Within MACE-MPA-0 (machine-learned potential), VFe<sub>4</sub>AlSi<sub>2</sub> (vanadium iron aluminum silicide) (space group R3m) (R3m site ordering, fraction of unlike pairs = 25%) is found to have a volume of 10.9 Å³ per atom. Measurements on SiO2 (amorphous, fused silica) at ambient pressure find a band gap of 9.0 eV (298 K). Within mBJ, SiO<sub>2</sub> (silicon dioxide) (space group Ama2) (at 16 GPa) is found to have a calculated band gap of 9.03 eV. Within r2SCAN, PdPtGe (space group P63mc) (-1.2% biaxial strain in the (0001) plane) is found to have a density of states within about 0.2 eV of the Fermi level of 0.303 states/eV per atom, an energy relative to the unstrained cell of 2.732 meV/atom and a mean in-plane stress, positive in tension of -2.356 GPa. Within PET-MAD-S 1.6 (machine-learned potential), HgZn7S7Se (space group P3m1) is found to have a lowest optical phonon at the zone centre (negative if imaginary) of 19.32 cm⁻¹. Within AK13, CrGaB<sub>2</sub>O<sub>6</sub> (space group R-3) (remark: doubtful) is found to have a mean electron effective mass of 4.63 electron masses. Within SevenNet-0 (machine-learned potential), Mn3PtNi4 (space group I4/mmm) (remark: doubtful: it relaxed to a cell whose proportions differ from the given one's by over 8%) is found to have an elastic constant C44 of 61.06 GPa, a Poisson's ratio (Hill average) of 0.357, a longitudinal speed of sound in a polycrystal of 4.762 km/s, a transverse speed of sound in a polycrystal of 2.245 km/s and an elastic Debye temperature of 322.7 K. Rb<sub>2</sub>AsGeH (space group P2<sub>1</sub>/m) was studied in GW (G0W0@r2SCAN), where its calculated band gap equals 1.33 eV. Within PBEsol, Ti<sub>2</sub>Co<sub>3</sub>NiAl<sub>10</sub> intermetallic (space group Amm2) ([010] axis strained uniaxially by +0.8%) is found to have a density of states within about 0.4 eV of the Fermi level of 0.467 states/eV per atom, an energy relative to the unstrained cell of 0.684 meV/atom and a uniaxial stress, positive in tension of 1.861 GPa. VPO5 (space group P42/mbc) (+1% uniaxial strain along [001]) was studied in DD-r2SCANH, where its calculated band gap equals 4.54 eV. Within PET-OMat-S (machine-learned potential), Ti<sub>4</sub>Ru<sub>2</sub>CoCu intermetallic (space group Amm2) is found to have a bulk modulus of 168 GPa. SiSn (space group F-43m) ((111) biaxial strain, ε<sub>∥</sub> = +1.5%, ε<sub>⊥</sub> = 0) was studied in GW (G0W0@r2SCAN), where its calculated smallest direct gap equals 1.035 eV. BaCoBi2 (space group Cmcm) (spins ferromagnetic) was studied in N12 (remark: doubtful: it includes the strain energy of another functional's geometry), where its formation energy equals -0.33 eV per atom. Pd<sub>8</sub>AuGe<sub>2</sub> (palladium gold germanide) (space group C2/m) was studied in MACE-MPA-0 (machine-learned potential), where its lowest optical phonon at the zone centre (negative if imaginary) equals 58.02 cm⁻¹. Cd<sub>2</sub>SnCuS<sub>4</sub> (cadmium tin copper sulfide) (space group Imm2) was studied in LDA (remark: doubtful: it includes the strain energy of another functional's geometry), where its formation energy equals -0.30 eV per atom. Zr<sub>2</sub>V<sub>2</sub>B<sub>3</sub> (zirconium vanadium boride) (space group C2/m) ((010) in-plane biaxial strain of +2%) was studied in r2SCAN, where its density of states within about 0.2 eV of the Fermi level equals 0.635 states/eV per atom, its energy relative to the unstrained cell equals 8.825 meV/atom and its mean in-plane stress, positive in tension equals 5.013 GPa. HfNbCSi (space group P-3m1) was studied in PBEsol, where its density of states within about 0.2 eV of the Fermi level equals 0.359 states/eV per atom. Within PBEsol, Mg<sub>2</sub>GaVO<sub>6</sub> (magnesium gallium vanadium oxide) (space group R3) is found to have a hole mass (harmonic mean over directions) of 1.210 m_e, a shear modulus (Hill average) of 72.81 GPa, a Young's modulus (Hill average) of 189.9 GPa, an elastic constant C11 of 300.3 GPa and an elastic constant C12 of 136.2 GPa. LaEuAg<sub>2</sub>Cu<sub>2</sub>Ge<sub>4</sub> (space group C222) was studied in r2SCAN (remark: without LO-TO splitting), where its highest zone-center phonon frequency equals 242 cm⁻¹. Zr<sub>2</sub>InN (zirconium indium nitride) (space group P6<sub>3</sub>/mmc) ((0001) in-plane biaxial strain of -0.8%) was studied in HSE06, where its calculated band gap equals 0.00 eV. Within HSE06, GeSiC (space group Ima2) (at 1.5 GPa) is found to have a density of states within about 0.2 eV of the Fermi level of 0.296 states/eV per atom. Cr4PtPd2Ni3 (space group P4mm) was studied in BLYP (remark: not the ground state; doubtful), where its net magnetic moment equals 0.19 μB per atom. HfNi2As2 (space group I4/mmm) was studied in PET-OMat-S (machine-learned potential), where its formation energy equals -0.42 eV per atom. Within HSE06, Zn<sub>6</sub>SSe<sub>2</sub>Te<sub>3</sub> (space group Aem2) is found to have a density of 5.255 g/cm³, a mean distance to the nearest neighbour of 2.488 Å, a lattice constant a of 12.50 Å, a lattice constant b of 8.330 Å and a lattice constant c of 11.72 Å. Ca<sub>4</sub>P<sub>2</sub>BrI (space group R-3m) was studied in PBEsol, where its hole mass (harmonic mean over directions) equals 0.650 m_e, its shear modulus (Hill average) equals 23.32 GPa, its Young's modulus (Hill average) equals 57.92 GPa, its elastic constant C11 equals 77.42 GPa and its elastic constant C12 equals 22.43 GPa. Within rSCAN, Hf<sub>2</sub>NbSb (hafnium niobium antimonide) (space group P4/mmm) is found to have a density of states within about 0.2 eV of the Fermi level of 0.579 states/eV per atom and a mean Fermi velocity of 4.523 10⁵ m/s. TiGa<sub>2</sub> intermetallic (space group Cmmm) ([010] axis strained uniaxially by -2.4%) was studied in PBEsol, where its density of states within about 0.2 eV of the Fermi level equals 0.378 states/eV per atom, its energy relative to the unstrained cell equals 5.217 meV/atom and its uniaxial stress, positive in tension equals -4.200 GPa. α-sodium monouranate (applied [100]–[010] shear of +4.5%) was studied in HSE06, where its calculated band gap equals 3.85 eV. In<sub>3</sub>Ga<sub>2</sub>Bi<sub>5</sub> intermetallic (space group P4/mmm) was studied in r2SCAN, where its formation energy equals 0.15 eV per atom. Within HSE06, Hf<sub>3</sub>AlN<sub>2</sub> (hafnium aluminum nitride) (space group Immm) is found to have a calculated band gap of 0.00 eV. Within PBEsol, Sn<sub>6</sub>Se<sub>5</sub>Te (space group C2/m) (at 2 GPa) is found to have a volume of 26.1 Å³ per atom. Within HSE06, Al<sub>4</sub>B<sub>2</sub>N<sub>2</sub>As<sub>3</sub>P (space group P1) (at 5 GPa) is found to have a calculated band gap of 0.76 eV. HfZr4Hg (space group P4/mmm) was studied in PBEsol, where its density equals 9.513 g/cm³, its mean distance to the nearest neighbour equals 3.098 Å, its lattice constant a equals 3.137 Å, its lattice constant c equals 13.20 Å and its mean distance from the Hg site to its 12 nearest neighbours equals 3.101 Å.